[r2SCAN meta-GGA] Mg2TiIr5B2 (P4/mbm): electrons per atom (filled shells, Ti 3d) = 2.8, band centre from the Fermi level (filled shells, Ti 3d) = -2.80 eV, electrons per atom (filled shells, Ir 5d) = 8.1, band centre from the Fermi level (filled shells, Ir 5d) = -3.27 eV, electrons per atom (filled shells, B 2p) = 2.7, band centre from the Fermi level (filled shells, B 2p) = -5.28 eV